Computed values

Calculations on F interstitial in an amorphous In-Ga mixed oxide (In:Ga = 2:1 by moles of metal) (site of a threefold-coordinated fluoride anion at charge -1, F–In distances of 2.12, 2.29 and 2.38 Å, Fermi energy at the conduction band edge, with respect to ½F₂) with r2SCAN meta-GGA (remark: a learned potential made the glass; not checked against measurements; one site in one model) yield a formation energy (charge -1) of -2.89 eV.
Calculations on dmap adsorbed on Ni/Si-terminated NiSi(111) precovered with 7.8 O per nm² (1.16 nm² cell, dmap: 1-dimethylamino-2-propoxide) with r2SCAN+rVV10//rev-vdW-DF2 (remark: the same calculation in rev-vdW-DF2 missed its lab check on clean surfaces; the surface itself rearranges; the layer rearranges into a lower form than its reference; the layer has a lower arrangement that the search missed; the search may have missed a lower arrangement of the layer) yield a formation energy (against CH4(g), H2O(g), NH3(g) and H2(g)) of 2.84 eV and a change in adsorption energy from the clean surface (positive if weaker) of 0.14 eV.
With RPBE//rev-vdW-DF2, we obtain for CH₃C(CH₂)O adsorbed on the Ru(0001) surface (remark: the same calculation in rev-vdW-DF2 missed its lab check) a formation energy (against CH4(g), H2O(g) and H2(g)) of 3.38 eV.
Calculations on N on O's site in amorphous In-Ga-Zn oxide (In:Ga:Zn = 4:2:3) (at an O site originally bonded to Ga at 1.82 Å, Zn at 1.97 Å, Zn at 2.02 Å, In at 2.26 Å, Fermi level at the conduction band minimum, against ½N2 and ½O2) with HSE06 hybrid DFT (remark: a learned potential made the glass; not checked against measurements, and a related check on crystals missed; a single hole may be bound too weakly; one site in one model) yield a formation energy (charge 0) of 5.14 eV.
Calculations on the O-site N dopant in a-InGaZnO₄ (at an O site originally bonded to Ga at 1.88 Å, Zn at 2.06 Å, Ga at 2.15 Å, In at 2.18 Å, Fermi level at the conduction band minimum, against ½N2 and ½O2) with HSE06 (relaxed in HSE06) (remark: a learned potential made the glass; not checked against measurements, and a related check on crystals missed; one site in one model; may include the glass's own relaxation; includes a lasting rearrangement of the glass) yield a formation energy (charge +1) of 5.62 eV.
Calculations on H adatom on Rh(111) precovered with 6.0 CO per nm² (periodic surface cell of 1.01 square nanometres) with RPBE//rev-vdW-DF2 (remark: the same calculation in rev-vdW-DF2 missed its lab check on clean surfaces) yield a formation energy (against H2(g)) of -0.35 eV and a change in adsorption energy from the clean surface (positive if weaker) of 0.02 eV.
With RPBE//rev-vdW-DF2, we obtain for Ir(C2H4) adsorbed on Ir(111) precovered with 3.9 CO per nm² (1.03 nm² cell) (remark: the same calculation in rev-vdW-DF2 missed its lab check on clean surfaces) a formation energy (against Ir(s), CH4(g) and H2(g)) of 2.88 eV and a change in adsorption energy from the clean surface (positive if weaker) of 0.39 eV.
With rev-vdW-DF2, we obtain for ScI* on Al/Sc-terminated Al₃Sc(111) precovered with 13.8 Al*/nm² (periodic surface cell of 1.16 square nanometres) (remark: this method missed its lab check on clean surfaces) a formation energy (against Sc(s), HI(g) and H2(g)) of -1.91 eV and a change in adsorption energy from the clean surface (positive if weaker) of 0.42 eV.
Calculations on interstitial Cl in amorphous In-Ga-Zn oxide (In:Ga:Zn = 2:2:1) (at a site where it rests at charge -1 as a chloride ion, with Cl bonded to Zn at 2.40 Å, In at 2.54 Å, Fermi level at the conduction band minimum, against ½Cl2) with DD-PBE0 (remark: a learned potential made the glass; not checked against measurements; one site in one model; includes a lasting rearrangement of the glass) yield a formation energy (charge -1) of -0.90 eV.
With rev-vdW-DF2, we obtain for MoH2Cp adsorbed on Mo(321) (remark: this method missed its lab check) a formation energy (against Mo(s), CH4(g) and H2(g)) of 2.45 eV.
Calculations on SiF₃(ads) on the mixed Mo–Si termination of tetragonal MoSi₂(110) with optB88-vdW//rev-vdW-DF2 (remark: the same calculation in rev-vdW-DF2 missed its lab check) yield a formation energy (against HF(g), SiH4(g) and H2(g)) of -5.08 eV.
Calculations on O interstitial in an amorphous In-Ga mixed oxide (In:Ga = 1:2 by moles of metal) (Fermi energy at the conduction band edge, ½O₂ reference, site relaxing to an O–O peroxide dimer in the 0 charge state, with Ga at 1.93 Å and In at 2.58 Å on one end, two In at 2.09 and 2.22 Å on the other) with HISS (remark: a learned potential made the glass; not checked against measurements, and a related check on crystals missed; a single hole may be bound too weakly; one site in one model) yield a formation energy (charge -1) of -0.11 eV.
Calculations on W(CH3)Cl4 adsorbed on W(110) with rev-vdW-DF2 (remark: this method missed its lab check) yield a formation energy (against W(s), CH4(g), HCl(g) and H2(g)) of -4.93 eV.
Calculations on CH₃NCH(ads) on NiSi₂(111) with Si termination with r2SCAN+rVV10//rev-vdW-DF2 (remark: the same calculation in rev-vdW-DF2 missed its lab check) yield a formation energy (against CH4(g), NH3(g) and H2(g)) of 2.67 eV.
Calculations on atomic H adsorbed on Al/Ni-terminated NiAl(110) precovered with 3.7 (Cp) per nm² (periodic surface cell of 1.64 square nanometres) with r2SCAN+rVV10//rev-vdW-DF2 (remark: the same calculation in rev-vdW-DF2 missed its lab check on clean surfaces) yield a formation energy (against H2(g)) of -0.43 eV.
With rev-vdW-DF2, we obtain for surface-bound SiFCH₃ on PtSi (011) in the b < a < c axis setting, Si-terminated (remark: this method missed its lab check) a formation energy (against CH4(g), SiH4(g), HF(g) and H2(g)) of -1.53 eV.
With RPBE//rev-vdW-DF2, we obtain for Mo(NH₂)F₄ on β-Mo₂N(001) with both Mo and N atoms in the terminating layer (remark: the same calculation in rev-vdW-DF2 missed its lab check) a formation energy (against Mo(s), HF(g), NH3(g) and H2(g)) of -4.49 eV.
Calculations on CH₃C(CH₂)N adsorbed on the Ni(111) surface with optB88-vdW//rev-vdW-DF2 (remark: the same calculation in rev-vdW-DF2 missed its lab check) yield a formation energy (against CH4(g), NH3(g) and H2(g)) of 2.38 eV.
Calculations on Ti(cyclo[CCHCHCHCH])(CH3)2Cp adsorbed on Si-terminated C49-TiSi2(021) (axes a < c < b) with RPBE//rev-vdW-DF2 (remark: the same calculation in rev-vdW-DF2 missed its lab check) yield a formation energy (against Ti(s), CH4(g) and H2(g)) of 13.85 eV.
With rev-vdW-DF2, we obtain for SiICH2CHCH2 adsorbed on Co/Si-terminated CoSi(100) (remark: this method missed its lab check) a formation energy (against CH4(g), SiH4(g), HI(g) and H2(g)) of -0.42 eV.
With HSE06 hybrid DFT, we obtain for F_i defect in amorphous In-Ga-Zn oxide, cation ratio In:Ga:Zn = 4:1:1 (mean over sites, E_F = E_c, versus ½F₂) (remark: a learned potential made the glass; not checked against measurements) a formation energy (charge -1) of -2.93 eV.
Calculations on CH₂CH(ads) on CoSi₂(111) with Si termination with rev-vdW-DF2 (remark: this method missed its lab check) yield a formation energy (against CH4(g) and H2(g)) of 1.73 eV.
Calculations on F_i defect in amorphous In-Ga-Zn oxide, cation ratio In:Ga:Zn = 1:1:4 (at a site where it rests at charge -1 as a fluoride ion, with F bonded to Zn at 2.24 Å, In at 2.28 Å, In at 2.32 Å, In at 2.59 Å, Fermi level at the conduction band minimum, against ½F2) with HSE06 hybrid DFT (remark: a learned potential made the glass; not checked against measurements; one site in one model) yield a formation energy (charge -1) of -3.00 eV.
With r2SCAN meta-GGA, we obtain for a-Al₂O₃/a-In₃GaZn₂O₈ interface with a nearby oxygen vacancy (site with 2 In and 2 Zn neighbors in amorphous In₃GaZn₂O₈, 5.2 Å away from interface 2, electron chemical potential at the a-In₃GaZn₂O₈ VBM, with respect to O₂ molecules) (remark: one site in one model; a lower structure may be missing; not checked against measurements) a formation energy (charge +2) of 0.69 eV.
With rev-vdW-DF2, we obtain for CH₃N(C)CHCH(O)N(CH₃)CH₃ adsorbed on the Co(0001) surface (remark: this method missed its lab check) a formation energy (against CH4(g), NH3(g), H2O(g) and H2(g)) of 6.31 eV.
With HSE06 hybrid DFT, we obtain for interstitial H near Si₃N₄-covered polar faces of Al₀.₂₅Ga₀.₇₅N (1.7 Å into the amorphous Si3N4 from interface 1, the metal face, (0001), of Al0.25Ga0.75N against Si3N4, bonded to 1 N at charge +1, bonded to 1 Ga at charge -1, Fermi level at the VBM of Al0.25Ga0.75N, against H2 molecules) (remark: one site in one model; not checked against measurements) a formation energy (charge -1) of 3.49 eV.
Calculations on SiBrCl₂(ads) on Mo₃Si(110) with Si termination with r2SCAN+rVV10//rev-vdW-DF2 (remark: the same calculation in rev-vdW-DF2 missed its lab check) yield a formation energy (against HCl(g), SiH4(g), HBr(g) and H2(g)) of -3.88 eV.
With HSE06 hybrid DFT, we obtain for a substitutional fluorine impurity (F_O) in an amorphous oxide of Ga and Zn in the atomic ratio 1:5 (replacing O that was bonded to Zn at 1.96, 2.00, 2.02 and 2.03 Å, Fermi energy at the conduction band edge, with respect to ½F₂ and ½O₂) (remark: a learned potential made the glass; not checked against measurements; one site in one model; the ion has left its site, so it's more like an interstitial near a neutral vacancy) a formation energy (charge -1) of 0.62 eV.
Calculations on a substitutional nitrogen impurity (N_O) in an amorphous oxide of In and Zn in the atomic ratio 1:5 (replacing O that was bonded to Zn at 1.93, 1.99, 2.04 and 2.07 Å, Fermi energy at the conduction band edge, with respect to ½N₂ and ½O₂) with DD-PBE0 (remark: a learned potential made the glass; not checked against measurements, and a related check on crystals missed; a single hole may be bound too weakly; one site in one model) yield a formation energy (charge 0) of 4.95 eV.
Calculations on NbH2Cp adsorbed on Si-terminated NbSi2(10-12) with RPBE//rev-vdW-DF2 (remark: the same calculation in rev-vdW-DF2 missed its lab check; the surface itself rearranges) yield a formation energy (against Nb(s), CH4(g) and H2(g)) of 4.25 eV.
With optB88-vdW//rev-vdW-DF2, we obtain for CH2NCH adsorbed on Cu(111) (remark: the same calculation in rev-vdW-DF2 missed its lab check) a formation energy (against CH4(g), NH3(g) and H2(g)) of 3.87 eV.
With rev-vdW-DF2, we obtain for Ta(N(CH3)2)3(NH) adsorbed on N-terminated ε-TaN(10-11) (remark: this method missed its lab check) a formation energy (against Ta(s), CH4(g), NH3(g) and H2(g)) of -0.01 eV.